formula	space group	case	functional	remark	E_f [eV]
Ti6N2O	P-31m	neutral Ti vacancy, 27-atom cell, from the pure elements	GGA-PBEsol	-	3.60
monoclinic CsAlTe₃	P2₁/c	neutral Te-on-Al antisite (Te_{Al}), vs. pure elements, 40 atoms/cell	r²SCAN	doubtful: it includes the strain energy of another functional's geometry	3.32
tetragonal Sc₂ZrGaN	P4/mmm	neutral Zr interstitial (Zrᵢ), vs. pure elements, 30 atoms/cell	optB86b-vdW	doubtful: it includes the strain energy of another functional's geometry	3.83
Mg2TaPd9	P4/mmm	neutral Pd vacancy (site 2 of 4), 24-atom cell, from the pure elements	PET-OMAD-S (machine-learned potential)	-	1.32
HfTi6SiC4	P-6m2	neutral C vacancy (site 2 of 2), 48-atom cell, from the pure elements	r²SCAN	-	2.39
Ba2UMnO6	Fm-3m	neutral Mn vacancy, 40-atom cell, from the pure elements	r²SCAN	-	3.24
ScGaAlN3	P63mc	neutral Al vacancy, 36-atom cell, from the pure elements	r2SCAN+D3(BJ)	-	7.95
Mg3CdS2Se2	Cmm2	neutral Se-on-S antisite, 32-atom cell, from the pure elements	HSE	-	0.18
Ti4P3	I-43d	neutral P interstitial, 28-atom cell, P-rich	rVV10	-	4.05
Ta5Ni4P4	P-1	neutral P vacancy, 26-atom cell, from the pure elements	SevenNet-0 (machine-learned potential)	-	2.66
tetragonal Ba₄GeP	P4/mmm	neutral P vacancy (V_{P}), vs. pure elements, 24 atoms/cell	GGA-PBEsol	-	3.07
tetragonal Pt₉Sn₂Sb	P4/mmm	neutral Sn interstitial (Snᵢ), vs. pure elements, 24 atoms/cell	r2SCAN+SOC	doubtful: it includes the strain energy of another functional's geometry	8.19
tetragonal CrCoAl₅	P4/mmm	neutral Co vacancy (V_{Co}), vs. pure elements, 28 atoms/cell	PET-OMat-S (machine-learned potential)	-	1.75
monoclinic Ga₂AlAs₃	P2₁	neutral As vacancy (V_{As}) (next to 1 Al and 3 Ga), vs. pure elements, 72 atoms/cell	r2SCAN+D3(BJ)-ATM	doubtful: it includes the strain energy of another functional's geometry	3.94
orthorhombic Mn₂FePt₂Ni₇	Cmmm	neutral Ni-on-Mn antisite (Ni_{Mn}), vs. pure elements, 24 atoms/cell	PET-OMat-S (machine-learned potential)	-	0.76
cubic Mo₃Ru	Pm3̄n	neutral Ru vacancy (V_{Ru}), 32-site supercell, μ_Ru at the Ru-rich limit	TM	doubtful: it includes the strain energy of another functional's geometry	3.27
Cs2TaF2Br4	C2/m	neutral Ta interstitial, 36-atom cell, from the pure elements	vdW-DF2	doubtful: it includes the strain energy of another functional's geometry	2.75
trigonal ZrMoCN	P3	neutral Mo vacancy (V_{Mo}) (6-fold site), vs. pure elements, 36 atoms/cell	HSE	doubtful: it includes the strain energy of another functional's geometry	2.40
cubic Ba₂ScPbO₆	Fm3̄m	neutral H interstitial (Hᵢ), vs. pure elements, 40 atoms/cell	GGA-PBEsol	doubtful: the cell isn't fully relaxed	-2.06
orthorhombic RhPt₅In₂	Pbam	neutral Pt vacancy (V_{Pt}) (site 3 of 3), vs. pure elements, 32 atoms/cell	WC	doubtful: it includes the strain energy of another functional's geometry	1.54
tetragonal Ti₂Al₅	I4/mmm	neutral Ti vacancy (V_{Ti}), 35-site supercell, μ_Ti at the Ti-rich limit	OFR2	doubtful: it includes the strain energy of another functional's geometry	2.04
tetragonal Mg₅PtZn₄	P4/mmm	neutral Pt-on-Zn antisite (Pt_{Zn}) (8-fold site), vs. pure elements, 40 atoms/cell	PET-OMat-S (machine-learned potential)	doubtful: it relaxed to a cell whose proportions differ from the given one's by over 8%	-1.79
monoclinic PbCd₅S₂Se₄	Cm	neutral S vacancy (V_{S}) (3-fold site), vs. pure elements, 36 atoms/cell	SevenNet-0+D3(BJ) (machine-learned potential)	-	2.24
hexagonal ordered Ga₀.₇₅Al₀.₂₅Se	P6₃mc	neutral Ga vacancy (V_{Ga}) (site 2 of 3), vs. pure elements, 48 atoms/cell	r2SCAN+D3(BJ)-ATM	-	3.07